Simulation summary

PBEsol on HSE06 geometries predicts that Si on Hf's site next to a vacancy of O in HfZrO4 (Pc) (polar orthorhombic phase, Hf and Zr in alternate (001) planes, charge +1, spin 1/2, on the O site with 2 Hf and 2 Zr at a mean 2.19 Å, about C1 symmetry, nucleus: Zr with 6 O at 2.06 to 2.27 Å, 3.4 Å from the atom with the most spin) (remark: hardly checked against measurements for such a metal; this charge is never the stable one; much of the isotropic part may be the PAW potential's error; the isotropic part is numerically unsure by about 3 MHz; the orbital term is left out, and may be large; the isotropic part lacks core polarization) has an isotropic ⁹¹Zr hyperfine coupling a of -4.49 MHz.
r2SCAN+rVV10 gives a 2-atom Zn cluster on monolayer 1T-PtSe2 (lowest form found, unreacted with the surface) (remark: this method missed its lab check) a binding energy per atom against isolated adatoms (positive if bound) of 0.14 eV, an energy to detach one atom as an isolated adatom of 0.27 eV, an energy per atom relative to the bulk metal of 1.21 eV and a binding energy per atom against free atoms (positive if bound) of 0.47 eV.
binary-encounter-Bethe (BEB) theory on G0W0 levels//ωB97X-D3(BJ) predicts that gaseous BMe3(NHMe2) (name: (dimethylamine)trimethylboron) (remark: not checked against measurements) has a total electron-impact ionization cross section at 70 eV of 21.3 Å², a total electron-impact ionization cross section at 100 eV of 20.5 Å², a total electron-impact ionization cross section at 200 eV of 16.0 Å², a total electron-impact ionization cross section at 500 eV of 9.30 Å² and a total electron-impact ionization cross section at 1000 eV of 5.60 Å².
detailed balance with unit sticking on rev-vdW-DF2 gives Al(acac)I2 adsorbed on Al/Cu-terminated η2-CuAl(001) (axes b < c < a) (acac: acetylacetonate) (remark: this method missed its lab check on binding energies; some starts fell apart, so it may be short-lived) a log10 of the desorption rate constant in s⁻¹ (200 °C) of -4.9, a log10 of the desorption rate constant in s⁻¹ (300 °C) of -0.5 and a log10 of the desorption rate constant in s⁻¹ (400 °C) of 2.5.
PBEsol on HSE06 geometries gives the (C_Al + Zr_Al) complex in α-Al2O3 (R-3c, No. 167) (charge +1, spin 1/2, about C3 symmetry, nucleus: Al with 6 O at 1.82 to 2.14 Å, 3.19 Å from the atom with the most spin, mean of 3 alike) (remark: this charge is never the stable one) a quadrupole coupling eQVzz/h of ²⁷Al of 5.10 MHz and a net spin on the atom (in its Voronoi cell) of 0.007 electrons.
dielectric-dependent range-separated hybrid r2SCAN predicts that platinum atom replacing selenium in a free-standing InSe monolayer has a most stable charge with Fermi level in mid gap of 0.00 e, a highest stable charge of 0.00 e and a lowest stable charge of -1 e.
r2SCAN+rVV10//rev-vdW-DF2 gives the reaction AlH2(EtCp)* → AlH2* + (EtCp)* on Al/Ru-terminated RuAl(110) (remark: this method puts whole depositions too far uphill; an adsorbate's ring lies on the surface, and has nearly left its metal; the slab's lower magnetic state isn't used) a reaction energy (each species adsorbed separately) of 0.04 eV.
HSE06 ΔSCF on r2SCAN+rVV10 geometries gives a surface In atom (bonded to 3 P, and to As of the adsorbate; 0.5 Å below the adsorbate-free surface's top heavy atom) beside intact adsorbed AsH3 on clean InP(110) slab (coverage 0.68 per nm²) (remark: its lab check passed, but had no case like this; its calibration, in a metal, may not carry over) a core-level In 3d5/2 binding energy (from the vacuum level of the adsorbate-free surface, calibrated to one measured line) of 449.33 eV.